Calculated properties

r2SCAN+U run on rhombohedral NiCr3Ru4(BO3)8 in R-3 finished: modulus of rigidity (G) = 108 GPa, Young modulus = 276 GPa